With RPBE//rev-vdW-DF2, we obtain for COOH on Cp-precovered Mo(110) (2.3 Cp/nm²) (in-plane cell area 1.75 nm²) (remark: the same calculation in rev-vdW-DF2 missed its lab check on clean surfaces; the clean surface's cell may differ in width) a change in adsorption energy from the clean surface (positive if weaker) of 0.12 eV.

Calculations on Ru(dmbd)(CO)3 adsorbed on Ru(0001) precovered with 0.6 dmbd per nm² (1.59 nm² cell, dmbd: 2,3-dimethylbutadiene) with rev-vdW-DF2 (remark: this method missed its lab check on clean surfaces; a ligand is bound by another atom than usual; an adsorbed state may be short-lived) yield a change in adsorption energy from the clean surface (positive if weaker) of 0.03 eV.

Calculations on adsorbed RuO₄ on Al-terminated RuAl(100) carrying 22.3 pre-adsorbed Ru per nm² (in-plane cell area 1.07 nm²) with RPBE//rev-vdW-DF2 (remark: the same calculation in rev-vdW-DF2 missed its lab check on clean surfaces; the program warned about an electronic state; it may split as it lands; the surface itself rearranges; the layer is metastable) yield a change in adsorption energy from the clean surface (positive if weaker) of -0.43 eV.

With r2SCAN+rVV10//rev-vdW-DF2, we obtain for atomic Si adsorbed on Ni/Si-terminated NiSi(111) precovered with 2.6 Si per nm² (1.54 nm² cell) (remark: the same calculation in rev-vdW-DF2 missed its lab check on clean surfaces; the clean surface's cell may differ in width) a change in adsorption energy from the clean surface (positive if weaker) of 1.14 eV.

With RPBE//rev-vdW-DF2, we obtain for HCO on CO/Rh(111) at a precoverage of 6.0 CO/nm² (in-plane cell area 1.01 nm²) (remark: the same calculation in rev-vdW-DF2 missed its lab check on clean surfaces; an adsorbed state may be short-lived) a change in adsorption energy from the clean surface (positive if weaker) of 0.10 eV.

With r2SCAN+rVV10//rev-vdW-DF2, we obtain for CH adsorbed on Si-terminated tetragonal MoSi2(112) precovered with 7.3 Si per nm² (1.24 nm² cell) (remark: the same calculation in rev-vdW-DF2 missed its lab check on clean surfaces; the surface itself rearranges; the search may have missed a lower arrangement of the layer) a change in adsorption energy from the clean surface (positive if weaker) of 0.33 eV.

With RPBE//rev-vdW-DF2, we obtain for Ni(CH₂CHCH₂) on the Al-precovered (12.8 atoms nm⁻²), Al/Ni-terminated NiAl(110) surface (in-plane cell area 0.94 nm²) (remark: the same calculation in rev-vdW-DF2 missed its lab check on clean surfaces; it binds differently on the clean surface) a change in adsorption energy from the clean surface (positive if weaker) of -1.52 eV.

Calculations on Cu(dmap)2 adsorbed on Al-terminated θ-CuAl2(001) precovered with 21.9 Cu per nm² (1.83 nm² cell, dmap: 1-dimethylamino-2-propoxide) with optB88-vdW//rev-vdW-DF2 (remark: the same calculation in rev-vdW-DF2 missed its lab check on clean surfaces; the surface itself rearranges; a bond is so stretched that an adsorbate may be little more than its pieces; the layer has a lower arrangement that the search missed; the layer is metastable; it binds differently on the clean surface) yield a change in adsorption energy from the clean surface (positive if weaker) of 0.46 eV.

With RPBE//rev-vdW-DF2, we obtain for MeCp-precovered Ir(111) (1.9 ligands/nm²) with adsorbed O₂ (in-plane cell area 1.61 nm²) (remark: the same calculation in rev-vdW-DF2 missed its lab check on clean surfaces; the clean surface's cell may differ in width) a change in adsorption energy from the clean surface (positive if weaker) of -0.08 eV.